Simulation summary

SnSi3Ge4 [Amm2], Sb atom occupying a Sn lattice site, doped at 1 in 4, biaxially strained by -2% in the (001) plane
functional: PBE
lattice constant a: 3.979 angstrom
b lattice parameter: 7.976 angstrom
unit-cell edge length c: 11.76 angstrom
average distance from the impurity site to the 4 nearest atoms: 2.629 angstrom
change in cell volume per atom: 0.420 %

MnHgTe2 (11-20) [R3m], 6.8 Å thick film
functional: PBE
remark: not the ground state
maximum atom-resolved spin moment: 4.197 μ_B

beta-SiC, B atom occupying a C lattice site, 1 in every 16 substituted
functional: PBEsol
substitution energy: 2.22 eV

TiNbGe4 (110) [F222], 8.7 Å thick film
functional: PBE
mean nearest-neighbour distance: 2.609 angstrom
extent of the slab's atomic coordinates along the surface normal: 7.886 angstrom
shortest nearest-neighbor distance: 2.553 angstrom

CdHg5SeS5 [Pm]
functional: Stillinger-Weber (force field)
Hill shear modulus: 25.46 GPa
Hill-averaged Young's modulus: 67.56 GPa
max. Γ phonon freq. (computed cell): 351.6 cm^-1
energy of mixing ΔE_mix (reference states: CdHg5S6 and CdHg5Se6, both in space group Pm): 0.893 meV atom⁻¹

Sc2SeTe2 [R3m], ultrathin sheet, layer count 1
functional: LDA
remark: doubtful
conduction band minimum below the vacuum level: 4.95 eV

HfTi3Si8 [C222], Mg atom occupying a Ti lattice site (site 2 of 2), 1 in every 6 substituted
functional: LDA
substitution energy: 2.77 eV

TaNbC2 [R-3m], Mo atom occupying a Nb lattice site, 1 in every 7 substituted
functional: PBE
lattice constant a: 3.164 angstrom
unit-cell edge length c: 15.49 angstrom
average distance from the impurity site to the 6 nearest atoms: 2.253 angstrom
change in cell volume per atom: -0.514 %